{"formula": "orthorhombic TaMoPt2", "sg": "Cmmm", "xc": "DFT (PBEsol)", "remark": "without LO-TO splitting", "top zone-centre optical mode [cm⁻¹]": 203}
{"formula": "A15 V3Au", "sg": "Pm-3n", "case": "ε_biax = +1.6% in the (110) plane", "xc": "BLYP", "remark": "without LO-TO splitting", "top zone-centre optical mode [cm⁻¹]": 213}
{"formula": "rhombohedral NaYSeTe", "sg": "R3m", "xc": "PET-MAD-S 1.6+D3(BJ) (machine-learned potential)", "remark": "without LO-TO splitting", "top zone-centre optical mode [cm⁻¹]": 210}
{"formula": "orthorhombic PbSi3CGe3", "sg": "Pmm2", "case": "+3.6% equibiaxial strain in (100), other strain components zero", "xc": "DFT (PBEsol)", "remark": "without LO-TO splitting", "top zone-centre optical mode [cm⁻¹]": 683}
{"formula": "cubic OsPdAs", "sg": "F-43m", "xc": "HSE06 hybrid DFT", "remark": "without LO-TO splitting", "top zone-centre optical mode [cm⁻¹]": 246}
{"formula": "tetragonal Ag2SI4", "sg": "I4/m", "xc": "optB88-vdW", "remark": "without LO-TO splitting", "top zone-centre optical mode [cm⁻¹]": 164}
{"formula": "NiB", "sg": "Cmcm", "xc": "HSEsol", "remark": "without LO-TO splitting", "top zone-centre optical mode [cm⁻¹]": 802}
{"formula": "trigonal Zr3NbGa2N2", "sg": "P3m1", "xc": "DFT (PBEsol)", "remark": "without LO-TO splitting", "top zone-centre optical mode [cm⁻¹]": 548}
{"formula": "cubic Ti2MnRu", "sg": "Fm-3m", "xc": "r2SCAN meta-GGA", "remark": "doubtful; without LO-TO splitting", "top zone-centre optical mode [cm⁻¹]": 283}
{"formula": "monoclinic Nb3Mo5", "sg": "C2", "xc": "PET-OMAD-S (machine-learned potential)", "remark": "without LO-TO splitting", "top zone-centre optical mode [cm⁻¹]": 258}
{"formula": "monoclinic InCu3S2", "sg": "C2/m", "xc": "r2SCAN meta-GGA", "remark": "without LO-TO splitting", "top zone-centre optical mode [cm⁻¹]": 324}
{"formula": "rhombohedral Ti2W3", "sg": "R-3m", "xc": "SG4", "remark": "without LO-TO splitting", "top zone-centre optical mode [cm⁻¹]": 278}